Calculated properties

LiBeN in Pnma was studied in DFT-PBE, where its magnetic moment equals 0.00 μ_B/atom. Bi3(BF4)2F7 in P-42m was studied in DFT-r2SCAN, where its magnetic moment equals 0.00 μ_B/atom. BaPb2WO6 in P21/m was studied in DFT-r2SCAN, where its magnetic moment equals 0.00 μ_B/atom. Within r2SCAN+rVV10, pyrochlore TlNbO3 is found to have a magnetic moment of 0.00 μ_B/atom.